Simulation summary

## polar o-phase (Pca21) HfO₂ (101) film with 8 layers of metal ions and vacuum on both sides, polar axis ∥ c, H₂O adsorbed on both sides (4 per side per 36 Å² cell), the positive side losing 1 H⁺ per cell to the negative side
r²SCAN+rVV10 results
remark: not checked against measurements
⟨M–O⟩ bond length of 3-coordinated O at the positive polar (P⁺) termination: 2.09 angstrom
avg. Bader charge of O (CN = 3, +P surface): -1.32 e
average bond length of OH coordinated to 1 cation on the positively polarized surface: 2.03 angstrom
average QTAIM charge of OH with 1 cation neighbor at the surface with positive polarization charge: -0.68 e
mean length of the bonds from OH to its 2 coordinating metal ions at the positive polar termination: 2.16 angstrom
mean q_Bader of OH bound to 2 cations (P+ surface): -0.68 e